{"compound": "MoSTe", "system": "sheet", "method": "PBEsol+SOC", "theoretical smallest direct gap [eV]": 1.403}
{"compound": "tetragonal PbTiO3", "space_group": "#99", "method": "GW (G₀W₀@PBE)", "theoretical smallest direct gap [eV]": 3.934}
{"compound": "monoclinic HfPtSe4", "space_group": "#10", "method": "HSE03", "remark": "doubtful", "theoretical smallest direct gap [eV]": 1.028}
{"compound": "orthorhombic SnGeSi2O8", "space_group": "#44", "system": "+1.5% uniaxial strain along [010]", "method": "rSCAN", "theoretical smallest direct gap [eV]": 3.386}
{"compound": "InGa6AlN8", "space_group": "Cm", "system": "-1.5% uniaxial strain along [100]", "method": "PBEsol+D3(BJ)", "theoretical smallest direct gap [eV]": 1.681}
{"compound": "LiCu3O2", "space_group": "R-3m", "system": "at 2.5 GPa", "method": "GW (G₀W₀@PBE)", "theoretical smallest direct gap [eV]": 1.870}
{"compound": "trigonal YGaN2", "space_group": "#156", "system": "+2.4% biaxial strain in the (0001) plane", "method": "PBE", "theoretical smallest direct gap [eV]": 0.610}
{"compound": "tetragonal SnZrSe4", "space_group": "#82", "system": "on the lattice of SnGeSe4", "method": "GLLB-SC", "theoretical smallest direct gap [eV]": 2.376}